Simulation summary

Within HSEsol, orthorhombic Rb2CuCl3 (space group Pnma) is found to have a calculated band gap Eg of 3.82 eV. Within DFT (r2SCAN), Fe(OH)Cl (space group Cmc21) is found to have a calculated band gap Eg of 1.11 eV.